DFT results

Crystal, Case, Theory, Remark, Result
"dehydrated a-SiO2 (strained, exposed Si sites, 1.4 free OH nm⁻²)", "N atom (in C2H6N; bonded to 2 C, and to Si of the surface) of reacted Mo(NMe2)4 (split into C6H18MoN3 (on O) and C2H6N (on Si)), θ = 0.69 nm⁻²", PBEsol ΔSCF on r²SCAN+rVV10 geometries, "not checked against measurements; one small patch, and a learned potential made the glass; the surface is metastable, as it has a lower form; other products may be lower", core-level N 1s binding-energy shift (relative to N bonded to 2 C and Mo in gaseous Mo(NMe2)4) 1.00 eV
bare W(110), "reaction MoCp2H2 → MoH(C5H5)2* + H* (MoCp2H2 = bis(cyclopentadienyl)dihydridomolybdenum), 1.13 nm² cell", optB88-vdW//r²SCAN+rVV10, r2SCAN+rVV10 missed its lab check on barriers; the adsorbed molecule has a nearly broken bond, ΔE‡ (from the adsorbed state) 0.36 eV